Calculated properties

Within MEAM (force field), Mn2Fe3 in C2/m is found to have a Hill shear modulus of 73.92 GPa, an isotropic Young's modulus in the Voigt–Reuss–Hill (VRH) scheme of 190.4 GPa, a Poisson's ratio (Hill) of 0.288, a longitudinal sound speed in the polycrystalline material of 5.676 km s⁻¹, a transverse acoustic velocity v_T in polycrystalline form of 3.097 km s⁻¹ and a Debye temperature derived from elastic moduli of 449.7 K.
ordered Sn0.5Si2.5C in Cm, #8 was studied in DFT (r2SCAN), where its cell parameter a equals 12.05 Å, its unit cell dimension b equals 3.555 Å, its lattice parameter c equals 6.197 Å, its D_calc equals 3.595 g/cm^3, its ⟨d_NN⟩ equals 2.043 Å and its β angle of the conventional unit cell equals 99.71 degrees.
Within MACE-MPA-0 (machine-learned potential), CdB2HfO6 in R-3 (+1.6% biaxial strain in the (0001) plane) is found to have a mean atomic volume of 11.4 A^3/atom.
ordered GaTe0.5Se0.5 in P3m1, #156 (+0.8% (0001) biaxial strain) was studied in DFT (LDA), where its mean atomic volume equals 26.2 A^3/atom.